With r2SCAN + SOC, we obtain for p-type transport in orthorhombic Ag3VS4 (Pmn2_1) (remark: The undoped crystal's own electrons and holes change the coefficient by 10 μV/K or more up to 10¹⁸ per cm³ at 600 K and up to 10¹⁹ at 900 K, and the second set's often at heavier doping and lower temperature too. Those values hang on the gap, and on giving electrons and holes the same relaxation time. r2SCAN usually makes a gap too narrow. HSE06 gives these bands a gap of 1.38 eV) a (PF/τ)_max (300 K) of 6.1 ×10¹⁰ W/(m K² s), a (PF/τ)_max (600 K) of 13 ×10¹⁰ W/(m K² s) and a (PF/τ)_max (900 K) of 20 ×10¹⁰ W/(m K² s). Calculations on cubic K2NaAlH6 (Fm-3m) (temperature: 300 K) with DFT-r2SCAN yield a percentage ratio of third-order to harmonic forces under classical thermal sampling of 20, a percentage share of four-phonon interactions in the scattering of heat-conducting phonons of 17 and a percentage of lattice thermal conductivity from wave-like tunnelling of 4. With DFT-r2SCAN, we obtain for tetragonal Ti5Se4 (I4/m) a volume of 18.5 Å^3/atom. With DFT-r2SCAN, we obtain for ScGa7N8 (Cm) (at 600 K) a lattice heat conductivity of 38 W m⁻¹ K⁻¹, a lattice thermal conductivity κ_pure of isotopically pure material of 40 W m⁻¹ K⁻¹, a polycrystalline lattice thermal conductivity (100 nm grain size) of 19 W m⁻¹ K⁻¹, a thermal diffusivity due to phonons of 12 mm²/s, a C_V/V of 3.20 MJ/(m³ K) and an anharmonic linewidth/frequency (heat-capacity-weighted, %) of 0.70. With r2SCAN + SOC, we obtain for p-type transport in monoclinic TaVO5 (P2_1/c) a (PF/τ)_max (300 K) of 12 ×10¹⁰ W/(m K² s), a (PF/τ)_max (600 K) of 17 ×10¹⁰ W/(m K² s) and a (PF/τ)_max (900 K) of 18 ×10¹⁰ W/(m K² s). Calculations on orthorhombic Bi2CuIrO8 (Cmmm) with DFT-r2SCAN yield an average on-site IFC (Bi) of 292 N/m, an average on-site IFC (Cu) of 159 N/m, an average on-site IFC (Ir) of 560 N/m and an average on-site IFC (O) of 167 N/m. Calculations on tetragonal BaLa2ZnS5 (I4/mcm) with r2SCAN + SOC yield an electrical conductivity per relaxation time σ/τ of the undoped material at 900 K of 5.7e-05 ×10¹⁸ per Ω m s. With DFT-r2SCAN, we obtain for monoclinic TlCr3S5 (C2/m) an E_form of -0.99 eV/atom.